Computed values

compound	symmetry	case	method	remark	result
Ca$_{4}$MgIn$_{3}$	R$\bar{3}$m	Ge-on-In substitution (14-fold site), site fraction 1/12	HSE	-	density of electronic states g(E) within roughly 0.4 eV on either side of the Fermi level 0.368 states/eV per atom
Fe25Ir2	Immm	close pair	HSE	-	density of electronic states g(E) within roughly 0.4 eV on either side of the Fermi level 0.486 states/eV per atom; spin polarisation in the vicinity of the Fermi level -53.44 %; maximum spin magnetic moment on a single atom 3.035 Bohr magnetons
Sn$_{3}$Si$_{5}$	P3m1	Al-on-Sn substitution (next to 3 Si and 1 Sn), doped with 16.7% aluminum	LAK	-	density of electronic states g(E) within roughly 0.4 eV on either side of the Fermi level 0.138 states/eV per atom
TaNbC$_{2}$	R$\bar{3}$m	-	r²SCAN	-	density of electronic states g(E) within roughly 0.4 eV on either side of the Fermi level 0.335 states/eV per atom
gold	C2/m	-	HSE03	doubtful	density of electronic states g(E) within roughly 0.4 eV on either side of the Fermi level 0.210 states/eV per atom
Hf$_{4}$InGaN$_{2}$	P$\bar{6}$m2	O-on-N substitution, site fraction 1/8	DFT-LDA	-	density of electronic states g(E) within roughly 0.4 eV on either side of the Fermi level 0.348 states/eV per atom
BaPtPd$_{2}$Ga$_{4}$	R$\bar{3}$m	neutral N interstitial, 32 atoms per supercell	GGA-PBEsol	-	density of electronic states g(E) within roughly 0.4 eV on either side of the Fermi level 0.373 states/eV per atom
Sr$_{2}$Ag$_{4}$SnGe$_{3}$	P$\bar{4}$m2	neutral Ag vacancy defect (site 2 of 3), 30 atoms per supercell	GGA-PBEsol	-	density of electronic states g(E) within roughly 0.4 eV on either side of the Fermi level 0.461 states/eV per atom